When a nanosheet of MgCl₂ (in-plane εxx = εyy = +1%) is calculated with LDA, the electron affinity is 2.39 eV.

We ran MS2 on a nanosheet of CdSnSeTe (remark: doubtful) and found that its electron affinity is 4.52 eV.

We ran PBE0@PBE on a nanosheet of ordered W₀.₅Mo₀.₅O₃ (remark: doubtful) and found that its electron affinity is 6.71 eV.

When a nanosheet of ordered SnSe₀.₇₅Te₀.₂₅ (in-plane εxx = εyy = +2.25%) is calculated with HSE12s, the electron affinity is 3.34 eV.

When a nanosheet of Sn₂GeSe₆ (in-plane εxx = εyy = +0.5%) is calculated with PBEsol, the electron affinity is 5.48 eV.

When a sheet of SnGeS3 (+3% biaxial strain in its plane) is calculated with HSE06@PBE, the electron affinity is 3.56 eV.

When a nanosheet of GeSSe (in the unit cell of SnSSe) is calculated with PBEsol (remark: doubtful), the electron affinity is 6.22 eV.

When a nanosheet of CdSn₅O₆ (in-plane εxx = εyy = +1.6%) is calculated with r2SCAN+rVV10 (remark: doubtful), the electron affinity is 3.17 eV.

When a nanosheet of InGa₂TeSe₂ (uniaxial strain εyy = +1%, y in-plane and ⊥ shortest lattice vector) is calculated with SCAN (remark: doubtful), the electron affinity is 3.95 eV.

When a nanosheet of Ge₃S₄Se₂ (in the unit cell of Sn₃S₄Se₂) is calculated with r2SCAN, the electron affinity is 6.00 eV.

We ran PBEsol on a nanosheet of NbSe₂Cl₂ (uniaxial strain εyy = +1%, y in-plane and ⊥ shortest lattice vector) and found that its electron affinity is 4.21 eV.

When a nanosheet of BiOI (in-plane εxx = εyy = +2.25%) is calculated with HSE06@PBE, the electron affinity is 4.89 eV.